1. TaN (P6̄m2), Cl randomly substituted for N, 5.9 per 100 lattice sites, or 12% of the N sites: DFT-PBEsol shortest distance from Cl to the nearest Cl 2.78 Å, shortest distance from Cl to the nearest N 2.86 Å, shortest distance from Cl to the nearest Ta 2.30 Å, shortest distance from N to the nearest N 2.82 Å, shortest distance from N to the nearest Ta 2.11 Å, shortest distance from Ta to the nearest Ta 2.59 Å